{"compound": "rock-salt PbSe", "space_group": "Fm3̄m, no. 225", "system": "substitutional Cl impurity at the Se site", "method": "DD-RSH-CAM + a hydrogenic model with r2SCAN's band mass", "remark": "spin-orbit coupling matters here, and is left out; this method missed its lab check", "(+/0) CTL above the VBM [eV]": 0.54, "(+/0) CTL below the CBM [eV]": 0.00}
{"compound": "bromellite (BeO)", "system": "substitutional Au impurity at the Be site", "method": "HSE06 hybrid DFT", "remark": "spin-orbit coupling matters here, and is left out; less sure for a partly filled d or f shell; the host's gap may be too narrow", "(2+/+) CTL above the VBM [eV]": 0.80, "(2+/+) CTL below the CBM [eV]": 8.77, "(+/0) CTL above the VBM [eV]": 2.55, "(+/0) CTL below the CBM [eV]": 7.02, "(0/-) CTL above the VBM [eV]": 3.37, "(0/-) CTL below the CBM [eV]": 6.19}
{"compound": "additional Tl atom in porous low-k organosilicate (SiCOH) containing two CH3 groups for every three Si", "system": "mean over cells' lowest sites", "method": "r2SCAN meta-GGA", "remark": "not checked against measurements; the glass is a bond-switching model", "(+/0) CTL above the VBM [eV]": 4.36}
{"compound": "monoclinic HfO₂", "space_group": "P2₁/c, no. 14", "system": "substitutional Mg impurity at the Hf site complexed with a substitutional Ti impurity at the Hf site, in its lowest form at each charge", "method": "r2SCAN meta-GGA", "remark": "the pair may not be bound; not checked against measurements", "(2-/3-) CTL above the VBM [eV]": 3.91, "pressure coefficient of the (-2/-3) transition level relative to the valence band maximum [meV/GPa]": 31, "pressure coefficient of the energy separation from the (-2/-3) level up to the CBM [meV/GPa]": -26}
{"compound": "ZnO (zinc oxide)", "system": "substitutional P impurity at the O site", "method": "r2SCAN with HSE06 band edges", "remark": "an unsure finite-size correction; the host's gap may be too narrow; this method missed its lab check", "(5+/3+) CTL above the VBM [eV]": 1.19, "(5+/3+) CTL below the CBM [eV]": 1.35, "(3+/0) CTL above the VBM [eV]": 1.45, "(3+/0) CTL below the CBM [eV]": 1.10}
{"compound": "4H-SiC", "system": "substitutional Mg impurity at the Si site complexed with a Si vacancy defect, on the hexagonal site of Si and the quasi-cubic site of Si, net spin 2 μB at charge -2 and 3 μB at charge -3", "method": "HSE06 hybrid DFT", "remark": "the same atoms are lower as another defect; the spin is unsure; may be a broken-symmetry spin state; the pair isn't bound at some charges", "(2-/3-) CTL above the VBM [eV]": 2.16, "(2-/3-) CTL below the CBM [eV]": 0.98}
{"compound": "adatom of vanadium on free-standing monolayer 2H-MoS2", "method": "HSE06 hybrid DFT", "remark": "such values missed their lab check", "(+/0) CTL above the VBM [eV]": 1.50, "(+/0) CTL below the CBM [eV]": 0.73, "ε(+1/0) vs. vacuum [eV]": -4.88}
{"compound": "GaAs (gallium arsenide)", "system": "substitutional N impurity at the As site complexed with a Ga vacancy defect, in its lowest form at each charge", "method": "DD-r2SCAN", "(2-/3-) CTL above the VBM [eV]": 0.69, "pressure coefficient of the (-2/-3) transition level relative to the valence band maximum [meV/GPa]": -2, "pressure coefficient of the energy separation from the (-2/-3) level up to the CBM [meV/GPa]": 116}